Calculated properties

| formula | space group | system | method | remark | result |
|---|---|---|---|---|---|
| Ni2InTe | No. 57 | neutral tellurium vacancy defect, 32-atom host supercell | optPBE-vdW | - | average DOS within approximately ±0.4 eV of the Fermi level 0.596 states/eV per atom |
| rutile WO2 | P42/mnm | (101) surface, 9.4 Å film | r²SCAN | doubtful: the cells may differ in a second way, such as a distortion that only some of them made, so their differences needn't come from the stated change | surface energy γ 1.10 J m-2 |
| (10-10)-oriented Pt5Ni surface | No. 189 | thickness t = 12.2 Å | PBEsol | - | mean nearest-neighbor separation 2.614 Å; slab thickness between the outermost nuclei 10.68 Å; shortest interatomic distance d_min 2.570 Å |
| La3GeN | - | thin (100)-oriented layer, around 10 Å in thickness, indices relative to the ordered structure's axes | PBEsol | - | lattice constant a 5.011 Å; unit-cell parameter b 6.978 Å; mean nearest-neighbor separation 2.556 Å; thickness between the outermost atoms 9.524 Å |
| MgLaPd2 | No. 166 | - | PBEsol | - | minimum optical phonon frequency ω_min at the Γ point (imaginary modes negative) 90.54 cm^-1 |
| (010)-oriented SrMg2CrN4 surface | No. 31 | thickness t = 11.2 Å | HSE06 | - | mean nearest-neighbor separation 1.886 Å; slab thickness between the outermost nuclei 9.022 Å; shortest interatomic distance d_min 1.664 Å |
| In8N5As3 | P3m1 | neutral In vacancy (site 4 of 8), 48-atom cell, from the pure elements | PBEsol+D3(BJ) | doubtful: it includes the strain energy of another functional's geometry | defect formation energy -0.21 eV |
| HfGe4SiN8 | No. 160 | neutral germanium vacancy defect (4-fold site), 28-atom supercell, elemental reference states | PET-OMat-S (machine-learned potential) | - | defect formation energy 7.71 eV |
| Hf4MoPd3 | No. 123 | - | SOGGA | - | average DOS within approximately ±0.2 eV of the Fermi level 0.872 states/eV per atom |
| BSi2As | No. 122 | - | PET-MAD-S 1.6 (machine-learned potential) | - | formation energy from the elements -0.10 eV per atom |
| Ti3S4Se2 | No. 156 | substitutional tellurium impurity at the selenium site (site 2 of 2), 1-in-8 replacement | r²SCAN+SOC | - | average DOS within approximately ±0.4 eV of the Fermi level 0.256 states/eV per atom |
| Gd3Cu3Sb4 | No. 220 | - | HISS | doubtful | theoretical max. energy gap near E_F 0.533 eV; theoretical ε(lowest unoccupied) − ε(highest occupied) 0.533 eV |